DFT results

Crystal & Space group & Method & Remark & Result \\
\hline
K2 O8 Rb1 Tb1 V2 & P-3m1 & r2SCAN+rVV10 & 4f moments left out & total magnetic moment per atom 0.00 Bohr magnetons per atom \\
AgCu2SbTe4 & I-42m & HSE06 & - & ΔE_f -0.15 eV per atom \\